Computed values

| Formula | Case | Method | Remark | Result |
|---|---|---|---|---|
| α-cristobalite SiO₂(101) slab with single (Q3) silanols at a coverage of 4.9 nm⁻² | O atom (in Cl3GaHHfO2; bonded to H and Ga; accepting an H bond from O) of the adsorbed product of the step Ga-O-H* + HfCl4 → Ga-O-HfCl3* + HCl (earlier: GaMe3 binds at O-H and loses Me as CH4, then H2O replaces the grafted group's Me with OH, releasing CH4 (twice)), coverage = 0.61/nm2 | PBEsol ΔSCF on r2SCAN+rVV10 geometries | its lab check passed, but had no case like this; the product may have lower forms | core-level O 1s binding energy (from the vacuum level of the adsorbate-free surface, calibrated to one measured line) 537.92 eV; core-level O 1s binding-energy shift (relative to the substrate's own line) -0.02 eV |
| OH-terminated m-HfO₂(-111) (terminal OH: 2.3 nm⁻², bridging OH: 2.3 nm⁻²) | surface O atom (bonded to 2 H and Hf; donating an H bond to Cl; 0.2 Å above the adsorbate-free surface's top heavy atom) beside reacted Si2Cl6 (split into Cl5Si2 (on Hf and O) and Cl (on Hf)), coverage = 0.76/nm2 | r2SCAN ΔSCF on r2SCAN+rVV10 geometries | its lab check passed, but had no case like this; other products may be lower | core-level O 1s binding energy (from the vacuum level of the adsorbate-free surface, calibrated to one measured line) 539.14 eV; core-level O 1s binding-energy shift (relative to the substrate's own line) 3.94 eV; initial-state part of the O 1s shift (relative to the substrate's own line) 2.13 eV; final-state (screening) part of the O 1s shift (relative to the substrate's own line) 1.81 eV |
| amorphous Al2O3 with 7.2 OH per nm² | surface O atom (bonded to H and Al, and to W of the adsorbate; 0.6 Å below the adsorbate-free surface's top heavy atom) beside reacted W(NtBu)2(NMe2)2 (turned into C12H31N4W (with H from the slab, on O)), coverage 0.45 per nm² | r2SCAN ΔSCF on r2SCAN+rVV10 geometries | its lab check passed, but had no case like this; one small patch, and a learned potential made the glass; the surface is metastable, as it has a lower form; other products may be lower | core-level O 1s binding energy (from the vacuum level of the adsorbate-free surface, calibrated to one measured line) 537.14 eV; core-level O 1s binding-energy shift (relative to the substrate's own line) 1.11 eV; initial-state part of the O 1s shift (relative to the substrate's own line) 0.83 eV; final-state (screening) part of the O 1s shift (relative to the substrate's own line) 0.28 eV |